Calculated properties

[PBEsol on r2SCAN geometries] NbSi2 in P6222, Fe on Nb's site, rich limits set by the pure elements or spontaneous vacancies, ignoring other compounds (remark: not checked against measurements): solution energy of Fe under Nb-rich conditions, relative to bulk Fe = 1.78 eV, solution energy of Fe under Si-rich conditions, relative to bulk Fe = -0.20 eV
[r2SCAN+rVV10 on r2SCAN geometries] single interstitial Ca atom in a-La2O3, in charge state +2, E_F = (E_VBM + E_CBM)/2, averaged over the most favourable site per cell (remark: not checked against measurements; a learned potential made the glass; the glass settled further in some cells): solution energy relative to bulk Ca = -3.80 eV, formation energy with μ_Ca set to the energy of an isolated Ca atom = -6.04 eV
[PBEsol on r2SCAN geometries] CZr in #225, Mn substituting for Zr, chemical potentials bounded by the elemental phases or spontaneous vacancy formation, competing compounds not considered (remark: not checked against measurements): solution energy of Mn under Zr-rich conditions, relative to bulk Mn = 3.04 eV, solution energy of Mn under C-rich conditions, relative to bulk Mn = 2.07 eV
[PBE0-D3(BJ) on r2SCAN+rVV10 geometries] non-crystalline Hf2Si2O5N2, one He atom, lowest-energy site in one cell, centered 2.6 Å from the nearest atom of the pristine glass, shortest contact He–O 2.64 Å (remark: not checked against measurements; a learned potential made the glass): energy of solution from the gas phase (negative if energetically favourable) = 0.01 eV
[RPBE on r2SCAN geometries] CoSi2 in #225, Cr substituting for Si, chemical potentials bounded by the elemental phases or spontaneous vacancy formation, competing compounds not considered (remark: not checked against measurements): solution energy of Cr under Co-rich conditions, relative to bulk Cr = -0.01 eV, solution energy of Cr under Si-rich conditions, relative to bulk Cr = 0.61 eV
[DFT-r2SCAN] CW2 in #162, Sb substituting for W, chemical potentials bounded by the elemental phases or spontaneous vacancy formation, competing compounds not considered (remark: not checked against measurements): solution energy of Sb under W-rich conditions, relative to bulk Sb = 4.54 eV, solution energy of Sb under C-rich conditions, relative to bulk Sb = 4.50 eV
[DD-PBE0 on r2SCAN geometries] single interstitial Ir atom in a-Y2Si2O7, in charge state +3, E_F = (E_VBM + E_CBM)/2, averaged over the most favourable site per cell (remark: not checked against measurements; a learned potential made the glass; the glass settled further in some cells): formation energy with μ_Ir set to the energy of an isolated Ir atom = -2.78 eV
[PBEsol on r2SCAN geometries] Al2Pt in #225, Ir substituting for Al (remark: not checked against measurements): solution energy of Ir relative to bulk Ir and bulk Al = 1.79 eV
[r2SCAN+rVV10 on r2SCAN geometries] an extra Bi atom in porous organosilicate glass (SiCOH) with two methyl groups to three Si, charge +2, Fermi level at mid-gap, mean over cells' lowest sites (remark: not checked against measurements; the glass is a bond-switching model): solution energy relative to bulk Bi = 5.19 eV, formation energy with μ_Bi set to the energy of an isolated Bi atom = 2.64 eV
[DFT-r2SCAN] RuSi in #221, Y substituting for Ru (remark: not checked against measurements; may not be converged with the cell's size): solution energy of Y relative to bulk Y and bulk Ru = 4.09 eV
[PBEsol on r2SCAN geometries] an extra P atom in amorphous Ti37Al27C36, relaxed from the largest voids, mean over sites (remark: not checked against measurements; a learned potential made the glass; an estimate, as the glass settled further at some sites): solution energy relative to bulk P = -0.64 eV
[RPBE on r2SCAN geometries] single interstitial Hf atom in a-MoN, geometry-optimized from the largest cavities, site average (remark: not checked against measurements; a learned potential made the glass): solution energy relative to bulk Hf = -1.64 eV
[optB86b-vdW on r2SCAN geometries] Al2Au in #225, Y substituting for Al (remark: not checked against measurements; may not be converged with the cell's size): solution energy of Y relative to bulk Y and bulk Al = 0.43 eV
[optB86b-vdW on r2SCAN geometries] B2Zr in #191, Ca substituting for Zr (remark: not checked against measurements; may not be converged with the cell's size): solution energy of Ca relative to bulk Ca and bulk Zr = 2.44 eV
[DFT-r2SCAN] AlCTi2 in #194, Bi substituting for Ti (remark: not checked against measurements): solution energy of Bi relative to bulk Bi and bulk Ti = 5.01 eV
[r2SCAN+rVV10 on rescaled r2SCAN geometries] Ta in #229, vacancy-trapped argon, Ar adjacent to 9 Ta, incl. vacancy formation, μ_Ar from Ar(g) (remark: not checked against measurements): heat of solution without zero-point correction = 7.17 eV, ΔE_sol (with r2SCAN ZPE correction) = 7.20 eV
[DFT-r2SCAN] CMo2 in #60, Bi substituting for C, chemical potentials bounded by the elemental phases or spontaneous vacancy formation, competing compounds not considered (remark: not checked against measurements): solution energy of Bi under Mo-rich conditions, relative to bulk Bi = 8.42 eV, solution energy of Bi under C-rich conditions, relative to bulk Bi = 8.93 eV
[PBEsol on r2SCAN geometries] B2Ti in #191, Bi substituting for B (remark: not checked against measurements; may not be converged with the cell's size): solution energy of Bi relative to bulk Bi and bulk B = 11.97 eV
[DFT-r2SCAN] RhSi in #62, Ge substituting for Rh, chemical potentials bounded by the elemental phases or spontaneous vacancy formation, competing compounds not considered (remark: not checked against measurements): solution energy of Ge under Rh-rich conditions, relative to bulk Ge = 3.33 eV, solution energy of Ge under Si-rich conditions, relative to bulk Ge = 1.64 eV
[DFT-r2SCAN] AlRh in #221, Pt substituting for Al, chemical potentials bounded by the elemental phases or spontaneous vacancy formation, competing compounds not considered (remark: not checked against measurements): solution energy of Pt under Rh-rich conditions, relative to bulk Pt = 0.24 eV, solution energy of Pt under Al-rich conditions, relative to bulk Pt = 2.02 eV
[r2SCAN+rVV10 on rescaled r2SCAN geometries] MoSi2 in I4/mmm, F trapped at a vacancy of Si, F next to 1 Mo and 4 Si, including the vacancy's formation, F taken from HF with release of H2, removed Si referred to the pure element (remark: not checked against measurements; vacancy energies converge slowly with the cell's size in this crystal): heat of solution without zero-point correction = 3.36 eV, ΔE_sol (with r2SCAN ZPE correction) = 3.29 eV
[PBEsol on r2SCAN geometries] NV2 in #162, Na substituting for vanadium (remark: not checked against measurements): solution energy of Na relative to bulk Na and bulk V = 3.69 eV
[PBEsol on r2SCAN geometries] AlCTa2 in #194, Fe interstitial (remark: not checked against measurements): solution energy of Fe relative to bulk Fe = 1.54 eV
[DFT-r2SCAN] Hf in P63/mmc, interstitial Cl, most stable site, Cl next to 6 Hf, Cl taken from Cl2 gas (remark: not checked against measurements): heat of solution without zero-point correction = -0.78 eV, solution energy E_sol including zero-point energy = -0.74 eV